Computed values

Within r2SCAN, orthorhombic CaOs4Si2 in Cmmm, no. 65 is found to have a colour parameter L* of 78, an a* of 1, a CIELAB b* of -4 and a C* of 5.

Within r2SCAN, Sc2MgPd2 in P4/mbm is found to have a mean atomic volume of 19.1 Å³ per atom.

orthorhombic Fr2CuMnS4 in Fddd, no. 70 was studied in r²SCAN+rVV10 shifted to the HSE06 gap, where its refractive index at 589 nm for light polarized along a equals 1.98, its refractive index along the b axis at 589 nm equals 2.27 and its index of refraction for c-polarized light (589 nm) equals 2.34.

Within r2SCAN, monoclinic Ag2ZrSeS2 in C2/m, no. 12 is found to have an E_hull of 78 meV/atom, a cohesive energy E_c of 4.20 eV atom⁻¹ and a density of 5.43 g/cm3.

Within r²SCAN+rVV10, orthorhombic YPoI in Pmmn, no. 59 is found to have an electron effective mass of 0.63 m₀.

monoclinic C12H8CuN8NiO4 in C2/c, no. 15 was studied in r²SCAN+rVV10, where its average atomic basin volume of copper from Bader analysis equals 10.1 Å3, its average atomic basin volume of nickel from Bader analysis equals 8.9 Å3, its average atomic basin volume of carbon from Bader analysis equals 9.5 Å3, its average atomic basin volume of oxygen from Bader analysis equals 14.1 Å3, its average atomic basin volume of nitrogen from Bader analysis equals 13.7 Å3 and its average atomic basin volume of hydrogen from Bader analysis equals 5.8 Å3.

cubic NiCo4S8 in F-43m, no. 216 was studied in r2SCAN, where its ΔH_f equals -0.45 eV atom⁻¹.

orthorhombic SrAgSn2 in Cmcm, no. 63 was studied in r2SCAN, where its Sr-site V_zz equals 1.38 ×10²¹ V/m², its asymmetry parameter η of the Sr EFG tensor equals 0.15, its Sr quadrupolar coupling magnitude equals 10.2 MHz, its Sr NQR frequency ν_NQR (highest line) equals 1.70 MHz, its Ag-site V_zz equals 2.63 ×10²¹ V/m² and its asymmetry parameter η of the Ag EFG tensor equals 0.17.

triclinic KYHP3O10 in P-1, no. 2 was studied in r2SCAN, where its shear modulus μ equals 28.5 GPa, its Young's modulus E equals 70.7 GPa, its negative ratio of transverse to axial strain equals 0.24, its density equals 3.08 g/cm3, its bulk modulus of elasticity equals 41.7 GPa and its universal anisotropic index equals 0.90.

orthorhombic YSc2Ga in Cmcm, no. 63 was studied in r2SCAN, where its n(Y 4d) per atom summed over filled states equals 2.2, its occupied Y 4d band centre relative to E_F equals -1.21 eV, its n(Sc 3d) per atom summed over filled states equals 1.7, its occupied Sc 3d band centre relative to E_F equals -1.06 eV, its n(Ga 4s) per atom summed over filled states equals 1.3 and its occupied Ga 4s band centre relative to E_F equals -6.33 eV.

monoclinic BaCu2MnCl8 in C2/m, no. 12 was studied in r²SCAN+U+rVV10, where its Cu quadrupolar coupling magnitude equals 71.8 MHz, its Cu NQR frequency ν_NQR (highest line) equals 40.4 MHz, its Mn-site V_zz equals -1.46 ×10²¹ V/m², its asymmetry parameter η of the Mn EFG tensor equals 0.47, its Mn quadrupolar coupling magnitude equals 11.6 MHz and its Mn NQR frequency ν_NQR (highest line) equals 3.36 MHz.

orthorhombic Cs2TiSeS2 in Cmcm, no. 63 was studied in r²SCAN+rVV10, where its c-axis hole mass m_h,c equals 0.33 m₀, its hole effective mass along b equals 2.5 m₀ and its hole effective mass along [100] equals 26 m₀.